First-principles data

| Crystal | Symmetry | Case | Method | Remark | Result |
|---|---|---|---|---|---|
| CdGa2GeN4 | I-4 | Hg on the Cd site, under +1.5% of biaxial strain in the (001) plane, 1 in 4 | PET-OMat-S (machine-learned potential) | - | ΔE_sub 1.37 eV |
| Mg2SnZn3S3Se3(10-10) slab | P31m | 6.0 Å film | LDA | - | EA 3.75 eV |
| MgCdHgTe3 | Imm2 | - | r2SCAN | - | a-axis length 4.636 Å; lattice constant b 4.636 Å; unit cell dimension c 19.45 Å |
| wurtzite InSb(10-10) slab | - | 12.0 Å film | PBE | doubtful: it includes the strain energy of another functional's geometry | surface formation energy 0.33 J/m2 |
| Cd2SnSe3 | P-3m1 | Li substituting for Sn, 1 in 4 | r2SCAN+SOC | - | density of electronic states g(E) within roughly 0.4 eV on either side of the Fermi level 0.149 states/eV per atom |
| InSbTe3 | - | Pb substituting for Sb in a sheet, 14.3% Pb | PBEsol | doubtful: the average over energy may be far from the value at the Fermi level itself, and can even change the other way | density of electronic states g(E) within roughly 0.4 eV on either side of the Fermi level 0.204 states/eV per atom |
| TaMoSe4 | P-6m2 | Bi on the Ta site, 1 in 4 | PET-OMAD-S (machine-learned potential) | doubtful: it includes the strain energy of another functional's geometry | ΔE_sub 4.11 eV |
| BaCa2S3 | P-3m1 | (11-20) surface, 8.3 Å film | PBE+D4 | - | theoretical min. direct gap 2.347 eV |
| rutile ZnF2(001) slab | P42/mnm | 6.3 Å film | HSE06@PBE | - | valence band maximum below the vacuum level 10.02 eV |
| rutile GeO2(100) slab | P42/mnm | 13.3 Å film | PBEsol | - | surface formation energy 1.05 J/m2 |
| CoNiSi2(010) slab | Pmc21 | 17.5 Å film | r2SCAN | doubtful: it includes the strain energy of another functional's geometry | surface formation energy 3.19 J/m2 |
| TiRe(010) slab | Cmmm | 4.6 Å film | PBE | - | work function 4.70 eV |